AlRu3Gd2 (space group P63/mmc, No. 194)
functional: r2SCAN
formation energy: -0.4 eV atom⁻¹

BiLaSe (space group P4/nmm, No. 129)
functional: r2SCAN+rVV10
mass per unit volume: 8.06 g/cc
decomposition energy (negative if stable): -72 meV per atom
crystal binding energy relative to isolated atoms: 4.82 eV atom⁻¹
electronic density of states at the Fermi level N(EF): 0.06 per eV per atom

Pt7Ni (space group Fm-3m, No. 225)
functional: r2SCAN
mass per unit volume: 19.90 g/cc
crystal binding energy relative to isolated atoms: 5.60 eV atom⁻¹

SrPrEuNbO6 (space group P-1)
functional: r2SCAN+rVV10
mean atomic volume: 15 A^3/atom

ZrV2N (space group P4/nmm), (001) surface
functional: r2SCAN
non-dissociative NH3 adsorption energy with the r2SCAN functional: -0.69 eV

CaCu4Al6 (space group P-6m2)
functional: r2SCAN, from the Fermi surface
average plasma frequency ωp: 4.72 eV

AlGaFe (space group Pmmm, No. 47)
functional: r2SCAN
bulk modulus B0: 110 GPa

ordered CuGa0.5Al0.5SeS (space group C2, No. 5)
functional: DD-r2SCANH with spin-orbit coupling
DD-r²SCANH direct–fundamental gap difference Eg,dir − Eg: 0.00 eV

Ga2GeO5 (space group Pnnm, No. 58)
functional: DD-RSH-CAM with spin-orbit coupling
calculated electronic band gap: 6.5 eV

V3TiC (space group Pnma, No. 62), (203) facet
functional: r2SCAN
work function φ: 3.8 eV

NbTl3Te4 (space group I-43m, No. 217)
functional: r2SCANh
calculated electronic band gap: 2.1 eV

Rh4La3P4 (space group Immm, No. 71), (114) facet
functional: r2SCAN
surface formation energy: 1.1 J m-2

Pd8YBaB2 (space group P6/mmm, No. 191)
functional: r2SCAN
net magnetic moment μ: 0.0 μ_B/atom

GaZn2PN4 (space group I-4, No. 82)
functional: r2SCAN+rVV10
shear elastic modulus: 110 GPa
elastic modulus (E): 279 GPa

Gd2NCl2 (space group P-3m1, No. 164)
functional: r2SCAN+rVV10
formation energy: -2.2 eV atom⁻¹

NbTi3As2 (space group I4mm, No. 107)
functional: r2SCAN
net magnetic moment μ: 0.0 μ_B/atom

half-Heusler PtYbSb, (100) facet
functional: r2SCAN+rVV10
work function φ: 4.2 eV

AlGa4Co (space group I4/mcm, No. 140), (211) facet, spin-paired calculation
functional: r2SCAN
work function φ: 4.3 eV

AuMgRbS2 (space group Cmme, No. 67)
functional: r2SCAN
formation energy: -1.2 eV atom⁻¹

TeS4O14 (space group P21/c, No. 14), (11-1) facet
functional: r2SCAN+rVV10
valence band maximum below the vacuum level: 9.3 eV

NaY(PO4)F (space group C2/m)
functional: r2SCAN
mass per unit volume: 3.90 g/cc
decomposition energy (negative if stable): 2 meV per atom
crystal binding energy relative to isolated atoms: 5.81 eV atom⁻¹

CuGePTe (space group R3m, No. 160), (01-12) facet
functional: RPBE
surface formation energy: 0.1 J m-2

SnCu2BaS4 (space group P3121, No. 152)
functional: r2SCAN
remark: no self-trapped carrier was found
stabilisation energy of the self-trapped hole relative to the delocalised hole: 0.00 eV

ordered Cd0.2Zn0.8Se (space group I-4m2, No. 119)
functional: r2SCAN+rVV10
formation energy: -0.8 eV atom⁻¹